a Ga vacancy with added 3 H near the interface of amorphous SiO2 on amorphous InGaZnO4, 2.6 Å into the amorphous InGaZnO4 from interface 1 by DFT-HSE06 (remark: one site in one model; the passivant doesn't stay bonded at the defect; this method missed its lab check) => a_iso (17O, atom with the most spin, q = +6) -23.7 MHz
Ga-on-Si substitution near the SiO2/polar Al0.25Ga0.75N interfaces, 1.8 Å into the amorphous SiO2 from interface 1, the metal face, (0001), of Al0.25Ga0.75N against SiO2, at a site bonded to 4 O by DFT-HSE06 (remark: one site in one model; this method missed its lab check) => a_iso (17O, atom with the most spin, q = 0) -45.0 MHz
Zn on Hf's site near the interface of amorphous HfO2 on amorphous InGaZnO4, 5.5 Å into the amorphous HfO2 from interface 2, at a site bonded to 7 O by DFT-HSE06 (remark: one site in one model; this method missed its lab check) => a_iso (17O, atom with the most spin, q = -1) -65.0 MHz
extra O atom at an interstitial site near the amorphous HfO2/amorphous InGaZn4O7 interface, 0.3 Å into the amorphous HfO2 from interface 2, bonded to 1 O at charge +2, bonded to 1 Hf + 1 In + 1 Zn at charge -2 by DFT-HSE06 (remark: one site in one model; its depth differs with its charge; this method missed its lab check) => a_iso (17O, atom with the most spin, q = +2) -41.1 MHz
interstitial O near the interfaces of the Si(001)/SiO2/HfO2 stack, 0.9 Å into the amorphous HfO2 from interface 2, the first interface of SiO2 with HfO2, bonded to 1 Hf + 1 O + 1 Si at charge 0, bonded to 1 Hf + 2 Si at charge -2 by DFT-HSE06 (remark: one site in one model; the defect moves or rebonds away from this site; its depth differs with its charge; this method missed its lab check) => a_iso (17O, atom with the most spin, q = -1) -62.4 MHz
an O vacancy with added N near the interface of amorphous SiO2 on β-Ga2O3(-201), 1.0 Å into the β-Ga2O3 from interface 1 by DFT-HSE06 (remark: one site in one model; this method missed its lab check) => a_iso (17O, atom with the most spin, q = +3) -39.4 MHz
substitutional indium (In_Hf) near the interface in an amorphous HfO2-on-InGa3Zn2O8 stack, both layers amorphous, 0.6 Å into the amorphous HfO2 from interface 2, at a site bonded to 6 O by DFT-HSE06 (remark: one site in one model; this method missed its lab check) => a_iso (17O, atom with the most spin, q = 0) -64.9 MHz
extra O atom at an interstitial site near the amorphous HfO2/amorphous In2O3 interface, 6.9 Å into the amorphous In2O3 from interface 1, bonded to 2 O at charge +2, bonded to 4 In at charge -2 by DFT-HSE06 (remark: one site in one model; its depth differs with its charge; this method missed its lab check) => a_iso (17O, atom with the most spin, q = +1) -55.8 MHz
Ga dangling bond with N_3 back-bonding and an added O, near the Al2SiO5-on-GaN(0001) interface, 0.8 Å into the GaN from interface 1, the Ga face, (0001), of GaN against Al2SiO5 by DFT-HSE06 (remark: one site in one model; the passivant also bonds to other atoms; this method missed its lab check) => a_iso (17O, atom with the most spin, q = 0) -84.5 MHz
V_O–NH complex near the o-HfO2(100)/a-SiO2 interface, 0.3 Å into the orthorhombic HfO2 from interface 1 by DFT-HSE06 (remark: one site in one model; this method missed its lab check) => a_iso (17O, atom with the most spin, q = +1) -66.9 MHz